Calculations on CuGe$_{4}$Zr$_{2}$ (Cmcm) with HISS yield a density of states N(E) averaged over approximately E$_{F}$ ± 0.4 eV of 0.222 states/eV per atom.

Calculations on Al$_{2}$N$_{4}$ScY (R3m) with PET-OMat-S (machine-learned potential) yield a volume per atom of 10.8 Å3/atom.

Calculations on a (100)-oriented film of Al$_{3}$Au$_{3}$La (roughly 9 angstroms thick, using the ordered phase's crystallographic axes, outermost aluminum atoms replaced by indium) with r2SCAN yield a vacuum work function of 4.08 eV.

With r2SCAN, we obtain for a (11$\bar{2}$0)-oriented surface of CuRh$_{3}$ (P$\bar{6}$m2) (5.3 Å thick layer) a specific surface energy of 2.46 J m-2.

Calculations on Ga-site Al (Al$_{\mathrm{Ga}}$) in Ba$_{2}$Ga$_{6}$PdPt (R$\bar{3}$m) (1-in-18 replacement) with HSE06 yield a density of states N(E) averaged over approximately E$_{F}$ ± 0.4 eV of 0.208 states/eV per atom.

With PBEsol, we obtain for NiO$_{3}$Si (C2/c) a lowest optical phonon frequency at Γ (imaginary shown as negative) of 94.50 cm-1.

With HSE06, we obtain for a (10$\bar{1}$0)-oriented surface of As$_{2}$CoMo (P6$_{3}$/mmc) (8.9 Å thick layer) (remark: doubtful: it includes the strain energy of another functional's geometry) a specific surface energy of 1.85 J m-2.

With r²SCAN+D3(BJ), we obtain for ScSiTe$_{3}$ (P$\bar{3}$1m) a calculated E$_{gap}$ of 0.83 eV.

With HSE06, we obtain for RbKCdO2 (I4mm) a volume per atom of 23.6 Å3/atom.

With optPBE-vdW, we obtain for Si-site C (C$_{\mathrm{Si}}$) in Ge$_{5}$Si (P31m) (1-in-6 replacement) a substitution energy E$_{sub}$ of 1.77 eV.

With PBEsol, we obtain for a neutral Si vacancy defect (v$_{\mathrm{Si}}$) in SiTaW (Pnma) (24-atom simulation cell) a density of states N(E) averaged over approximately E$_{F}$ ± 0.4 eV of 0.560 states/eV per atom.

With rev-vdW-DF2, we obtain for Na substituting for Hf in rock-salt HfC (Fm-3m) (1 in 16) (remark: doubtful: it includes the strain energy of another functional's geometry) a substitution energy E$_{sub}$ of 7.18 eV.

Calculations on a neutral Zr antisite on the Zn site (Zr$_{\mathrm{Zn}}$) in SnZn$_{2}$Zr$_{5}$ (Fmmm) (relative to the pure elements, supercell of 32 atoms) with HSE06 (remark: doubtful: it includes the strain energy of another functional's geometry) yield a formation energy E$_{f}$ of 0.35 eV.

Calculations on a (010)-oriented surface of Ca$_{4}$InPd (C2/c) (13.8 Å thick layer) with PBEsol yield a density of states N(E) averaged over approximately E$_{F}$ ± 0.2 eV of 0.725 states/eV per atom.

With r2SCAN, we obtain for a (11$\bar{2}$0)-oriented surface of CuGaLaNi (R3m) (4.2 Å thick layer) an avg. NN distance r$_{NN}$ of 2.519 Å, a slab thickness between the outermost nuclei of 2.172 Å and a separation of the closest pair of atoms of 2.352 Å.

Calculations on ordered Sr$_{0.25}$Ca$_{0.75}$HfSb$_{2}$ (R$\bar{3}$m) with PBEsol yield a calculated E$_{gap}$ of 0.00 eV.